compound  system  method  remark  C_Q(¹⁷O) [MHz]
reduced-density amorphous InGaZnO4 (ρ = 5.53 g cm⁻³)  O atom (bonded to 2 In, 1 Ga and 1 Zn; 3.31 Å from the defect) at an O vacancy (charge +2; the missing O was bonded to 1 In, 1 Ga and 2 Zn; nearest metals Ga at 2.4 Å, In at 2.5 Å, Zn at 2.5 Å, Zn at 2.8 Å and Ga at 3.2 Å)  HSE06 on r2SCAN geometries  such values missed their lab check; a learned potential made the glass  2.98